Computed values

When La3 Tl1 [Pm-3m] is calculated with r²SCAN, the density is 7.88 g/cm3, the cohesive energy is 3.79 eV per atom and the density of states at the Fermi energy is 1.131 per eV per atom.
When the (20-1) surface of Mg4Ga8Sn4AsN15 [Cm] is calculated with r²SCAN (remark: may be polar), the surface formation energy is 1.5 J m⁻².
We ran HSE06 with spin-orbit coupling on pyrite-type PtSb2 [Pa-3] and found that its calculated Eg is 0.1 eV. In experiments on it, the band gap is 0.1 eV.
When Cu2 S1 Se2 Si1 [Cmc2_1] is calculated with r2SCAN+rVV10, quasi-harmonic to first order, the r²SCAN orientation-averaged coefficient of linear thermal expansion at 300 K is 10.0 ×10⁻⁶ K⁻¹, the r²SCAN mean coefficient of linear thermal expansion (CLTE) between 300 and 1000 K is 10.8 ×10⁻⁶ K⁻¹, the r2SCAN Grüneisen parameter γ at 300 K is 1.21 and the αV BT (300 K, r²SCAN) is 2.36 MPa/K.
When Al1 As1 S1 Zn1 [Pmm2] is calculated with r²SCAN (remark: no self-trapped carrier was found), the hole self-trapping energy is 0.00 eV.
We ran r2SCAN+rVV10 on CoTaO4 [I41md] (no spin) and found that its formation energy per atom is -2.3 eV per atom.
When a neutral tellurium vacancy in Al1 Cu2 Ga1 Te4 [I-4] (Te-rich) is calculated with r2SCAN+rVV10, the E_f is 3.0 eV.
When the (112) surface of NbCo2B4 [Immm] is calculated with RPBE, the H adsorption energy (RPBE) is -0.37 eV, the RPBE-calculated adsorption energy E_ads for OH is -0.61 eV and the difference in adsorption energy (H minus OH) calculated with the RPBE functional is 0.24 eV.
We ran GGA-PBEsol on the (111) surface of MgNi3C [Pm-3m] (no spin) and found that its work function φ is 4.7 eV.
We ran r2SCANh on alpha-Ga4GeO8 and found that its formation energy per atom is -2.0 eV per atom.
When Ag3 S4 Ta1 [P-43m] is calculated with r²SCAN, the average volume per atom is 28 Å³/atom.
We ran r²SCAN on CaLaNi2Si2 [P-3m1] and found that its density is 4.91 g/cm3, its formation energy with respect to competing phases is 75 meV per atom, its cohesive energy is 4.72 eV per atom and its density of states at the Fermi energy is 1.03 per eV per atom.
When Rh5 W1 [Cmmm] is calculated with r²SCAN, the formation energy per atom is -0.2 eV per atom.
We ran r2SCAN, against HSE06's band edges on substitutional phosphorus on the selenium site in B1 MgSe and found that its acceptor level position above Ev is 0.86 eV and its depth of the defect's deepest level from the nearer band edge is 0.86 eV.
When β-Sr2SiO4 [P21/c] is calculated with r2SCAN0, the average volume per atom is 14 Å³/atom.
When O4 Pb1 Ti1 [I4_1/a] is calculated with r2SCAN+rVV10, the average volume per atom is 11 Å³/atom.
When N4 Si1 Sn1 Zn2 [Pc] is calculated with the study of doping limits (r2SCAN+rVV10, against HSE06's band edges), the EF − EV at the p-type doping limit is 1.06 eV and the n-type Fermi-level limit below EC is 0.24 eV.
We ran HSE on 1T-GeS2 [P-3m1] and found that its calculated Eg (direct) is 1.97 eV.
When Ba24 O40 Sn7 Zr1 [I-4m2] is calculated with HSE, the calculated Eg is 3.0 eV.
We ran HSE on O12 S3 Tm2 [Pbcn] and found that its formation energy per atom is -2.3 eV per atom.
When the (010) surface of Ti3CSb [Cmcm] is calculated with r²SCAN, the ΔE_ads of undissociated H2 at the r²SCAN level is -0.33 eV.
When the (210) facet of Ga1 N1 Y3 [Pm-3m] is calculated with r²SCAN, the work function φ is 3.2 eV.
When the (0001) surface of RbGeIO6 [P312] is calculated with r²SCAN (remark: may be polar), the surface formation energy is 1.1 J m⁻².
When S3 Sb4 Se3 [Pmc2_1] is calculated with r2SCAN+rVV10, the bulk modulus is 30 GPa.